Calculated properties

clean W(110), surface W atom (bonded to H and 10 W, and to C of the adsorbate; level with the adsorbate-free surface's top heavy atom) beside intact adsorbed MeCHO, surface concentration Γ = 0.88 nm⁻² by RPBE ΔSCF on r2SCAN+rVV10 geometries (remark: its lab check passed, but had no case like this) => binding energy of the W 4f7/2 photoemission line (zero at the Fermi level, calibrated using one measured line) 31.26 eV, W 4f7/2 CLS relative to the substrate component -0.13 eV